- Nb2BN (Cmcm), (010) surface plane, N-terminated, with Nb beneath: DFT-r2SCAN outward relaxation of surface N atoms relative to the slab center 0.01 angstrom
- Pd8Al21 (I4_1/a), (101) surface plane, Al-terminated, with PdAl3 beneath: DFT-r2SCAN outward relaxation of surface Al atoms relative to the slab center -0.40 angstrom
- Nb6RuPd (Pm-3), (111) surface plane, terminated by half a layer of Pd, with 3 Nb beneath: DFT-r2SCAN outward relaxation of surface Pd atoms relative to the slab center -0.30 angstrom
- LaMgGa (P-62m), (10-10) surface plane, La-terminated, with Ga beneath: DFT-r2SCAN outward relaxation of surface La atoms relative to the slab center -0.12 angstrom
- Ba5Nb2O10 (Cmc2_1), (010) surface plane, O-terminated, with 2 Ba and O beneath: DFT-r2SCAN outward relaxation of surface O atoms relative to the slab center -0.03 angstrom
- Ba2MgHfSe5 (Cmc21), (100) surface, ending in Ba2MgHfSe5 over Ba2MgHfSe5: r²SCAN+rVV10 outward relaxation of surface Ba atoms relative to the slab center -0.04 angstrom, outward relaxation of surface Hf atoms relative to the slab center -0.82 angstrom, outward relaxation of surface Mg atoms relative to the slab center -0.17 angstrom
- Ba3HfSn2O9 (P-3m1), (01-12) surface plane, terminated by half a layer of O, with BaSnO, 2 O and BaHfO beneath: DFT-r2SCAN outward relaxation of surface O atoms relative to the slab center 0.39 angstrom
- petedunnite (CaZnSi2O6) (C2/c), (110) surface plane, terminated by O (out of SiO2), with SiO (out of SiO2) and O beneath: DFT-r2SCAN outward relaxation of surface O atoms relative to the slab center -0.40 angstrom
- La2GeS (I4_1/amd), (100) surface plane, La2GeS-terminated, with La2GeS beneath: r²SCAN+rVV10 outward relaxation of surface Ge atoms relative to the slab center 0.00 angstrom, outward relaxation of surface La atoms relative to the slab center -0.07 angstrom, outward relaxation of surface S atoms relative to the slab center -0.03 angstrom
- perovskite dysprosium orthoferrite, (001) surface plane, terminated by 2 O, with O beneath: r²SCAN+U outward relaxation of surface O atoms relative to the slab center -0.20 angstrom
- sodium orthostannate (P-1), (011) surface plane, Na-terminated, with NaO beneath: DFT-r2SCAN outward relaxation of surface Na atoms relative to the slab center -0.06 angstrom
- NiAs-type platinum monobismuthide (P6_3/mmc), (10-10) surface plane, Bi-terminated, with 2 Pt beneath: DFT-r2SCAN outward relaxation of surface Bi atoms relative to the slab center -0.18 angstrom
- CaCrO4 (I41/amd), (110) surface, ending in 2 O over CaCr: DFT-r2SCAN outward relaxation of surface O atoms relative to the slab center 0.04 angstrom
- ErFe2Ge2 (I4/mmm), (103) surface plane, Fe-terminated, with Ge beneath: DFT-r2SCAN outward relaxation of surface Fe atoms relative to the slab center -0.46 angstrom
- Y2Si4CN6 (P2_1/c), (011) surface plane, terminated by Y (out of YN), with N (out of YN) and SiC beneath: DFT-r2SCAN outward relaxation of surface Y atoms relative to the slab center -0.30 angstrom
- bismuth oxysulfide (Pnnm), (010) surface plane, terminated by half a layer of S, with Bi beneath: DFT-r2SCAN outward relaxation of surface S atoms relative to the slab center -0.32 angstrom
- Sc6O (P-31m), (0001) surface plane, terminated by half a layer of O, with 3 Sc beneath: DFT-r2SCAN outward relaxation of surface O atoms relative to the slab center -0.36 angstrom
- Ni3Pd2 (R-3m), (10-11) surface plane, Ni-terminated, with Pd, Ni and Pd beneath: DFT-r2SCAN outward relaxation of surface Ni atoms relative to the slab center -0.48 angstrom
- NbFe6Al5 (Immm), (100) surface plane, NbFe6Al5-terminated, with NbFe6Al5 beneath: DFT-r2SCAN outward relaxation of surface Nb atoms relative to the slab center 0.04 angstrom
- YbRu3B2 (P6/mmm), (11-20) surface plane, terminated by half a layer of Ru, with YbRuB2 beneath: DFT-r2SCAN outward relaxation of surface Ru atoms relative to the slab center -0.04 angstrom
- CaAg2(CO3)2 (R-3), (01-15) surface, ending in O over O and O: DFT-r2SCAN outward relaxation of surface O atoms relative to the slab center -0.23 angstrom
- FeSiO3 (C2/c), (010) surface, ending in FeO2 over Fe: r²SCAN+U outward relaxation of surface Fe atoms relative to the slab center -0.26 angstrom, outward relaxation of surface O atoms relative to the slab center -0.07 angstrom
- alpha-As2Te3 (C2/m), (100) surface, ending in Te over As: r²SCAN+rVV10 outward relaxation of surface Te atoms relative to the slab center -0.03 angstrom
- MgNi2Sn (Fm-3m), (110) surface, ending in MgNi2Sn over MgNi2Sn: DFT-r2SCAN outward relaxation of surface Mg atoms relative to the slab center 0.16 angstrom, outward relaxation of surface Ni atoms relative to the slab center -0.20 angstrom, outward relaxation of surface Sn atoms relative to the slab center 0.14 angstrom
- pentamagnesium digallide (Ibam), (110) surface plane, Mg-terminated, with Ga beneath: DFT-r2SCAN outward relaxation of surface Mg atoms relative to the slab center -0.04 angstrom
- V2PdPt3 (Pmm2), (110) surface, ending in V2PdPt3 over V2PdPt3: DFT-r2SCAN outward relaxation of surface Pt atoms relative to the slab center -0.03 angstrom, outward relaxation of surface Pd atoms relative to the slab center 0.04 angstrom, outward relaxation of surface V atoms relative to the slab center -0.06 angstrom
- CaMn2Bi2 (P2_1/m), (100) surface plane, Ca-terminated, with 2 Bi beneath: DFT-r2SCAN outward relaxation of surface Ca atoms relative to the slab center -0.46 angstrom
- Gd6MoO12 (R-3), (21-34) surface plane, GdO2-terminated, with Gd4MoO8 beneath: DFT-r2SCAN outward relaxation of surface Gd atoms relative to the slab center -0.21 angstrom
- Bi2SiO5 (Cmc21), (110) surface, ending in Bi over O: DFT-r2SCAN outward relaxation of surface Bi atoms relative to the slab center 0.17 angstrom
- In2SeS2 (I41md), (110) surface, ending in In over half a plane of S and Se: r²SCAN+rVV10 outward relaxation of surface In atoms relative to the slab center -0.51 angstrom
- Y4GeO8 (Pnma), (110) surface plane, YO-terminated, with O beneath: DFT-r2SCAN outward relaxation of surface O atoms relative to the slab center -0.29 angstrom, outward relaxation of surface Y atoms relative to the slab center -0.15 angstrom
- yttrium trifluoride (P-3c1), (10-11) surface plane, F-terminated, with half a layer of F, half a layer of F and Y beneath: DFT-r2SCAN outward relaxation of surface F atoms relative to the slab center 0.09 angstrom